First-principles data

1. rutile SnO2 in P42/mnm, Mn on Sn's site, neutral, 3 unpaired electrons: PBEsol Mn-O bond length (4 nearest O atoms) 1.93 angstrom, longitudinal force constant ΦL(Mn–O) for the 4 O atoms nearest to Mn 3.7 eV/Å², Mn–O distance (5th to 6th nearest O atoms) 1.95 angstrom, radial spring constant between manganese and the 5th to 6th closest oxygen atoms 2.5 eV/Å²